Calculated properties

hybrid DFT (HSE06) gives the (10-10) surface of MoCo5 (P-62m) (7.5 Å film) a magnetic moment of 1.5 μ_B/atom.
DFT (r2SCAN) predicts that a neutral Pd vacancy (site 1 of 3) in Pd5Te (Cmmm) (36-atom cell, Pd-rich) has an energy of formation of 0.1 eV.
DFT (r2SCAN) predicts that a neutral Pt antisite on the P site (PtP) in Ba1 P1 Pt2 (I4₁/amd, no. 141) (32-atom cell) has an average DOS within approximately ±0.4 eV of the Fermi level of 0.312 states/eV per atom.
DFT (PBEsol) predicts that the (100) facet of Ca2 Cr1 N3 (P1̄, no. 2) (4.7 Å film) has an E_vac − E_CBM of 2.1 eV.
hybrid DFT (HSE06) predicts that the (110) facet of Mn1 Rh3 Ti4 (P4/mmm, no. 123) (4.2 Å film) has a work function Φ of 4.2 eV.
r2SCAN+rVV10 gives Cd replacing Nb (CdNb) (8-fold site) in gamma-Nb₅Si₃ (1 in 20) a substitution energy E_sub of 2.8 eV.
PET-MAD-S 1.6 (machine-learned potential) gives the neutral Mo vacancy (VMo) in Ir1 Mo1 Nb1 Zr1 (F4̄3m, no. 216) (32-atom cell, from the pure elements) an energy of formation of 0.5 eV.
SOGGA predicts that Ba4 La1 O5 (I4, no. 79) has an average DOS within approximately ±0.4 eV of the Fermi level of 0.212 states/eV per atom.